Simulation summary

compound	symmetry	system	functional	remark	result
hexagonal CuTa	P-6m2	(11-20) surface plane, slab thickness = 5.6 Å	PBE	-	work function 3.7 eV
cubic nickel	Fm-3m	V_Ni⁰ defect, supercell of 27 atoms	PBE	-	density of states within about 0.4 eV of the Fermi level 1.554 states/eV per atom; spin polarisation near the Fermi level -69.77 %; net spin moment of the cell 16.68 μB; largest spin moment on one atom 0.715 μB
monoclinic AlInN₂	Cm	(010) surface plane, slab thickness = 8.3 Å	BLYP+D3	doubtful: it includes the strain energy of another functional's geometry	surface energy 1.9 J/m²
tetragonal hafnium zirconate	I4₁/a	(110) surface plane, slab thickness = 7.2 Å	PBE	-	electron affinity 2.3 eV
alpha-trilithium hexahydroaluminate	-	Si_Al defect (site 2 of 2), substituted fraction x = 1/4	mBJ	-	calculated widest gap near the Fermi level 4.498 eV; calculated gap between filled and empty levels 0.000 eV
Sb₂Se₂Te	-	freestanding sheet, with +1.5% equibiaxial strain applied in the sheet plane	revPBE	doubtful	ionization potential 5.0 eV
AlIn3P2O10	P1	-	PBEsol	doubtful	mean electron effective mass 1.06 electron masses
zinc blende gallium(III) antimonide	-	Ga_Sb⁰ defect, 32-atom host supercell, Sb-rich regime	PET-OMat-S (machine-learned potential)	-	formation energy 1.2 eV
germanium disulphide	-	freestanding sheet	PBE	-	electron affinity 4.3 eV
1T-stannic selenide	-	freestanding sheet, layer count 1	PBEsol+D3(BJ)	-	hole mass (harmonic mean over directions) 0.352 m_e
rhombohedral Pb₂SSe	R-3m	(11-20) surface plane, slab thickness = 6.5 Å	PBEsol	-	work function 4.2 eV
Ge3Si	R3m	(11-20) surface, 9.9 Å film, hydrogen-capped	LDA	doubtful: it includes the strain energy of another functional's geometry	surface energy relative to the bulk and H2 molecules 0.239 J/m²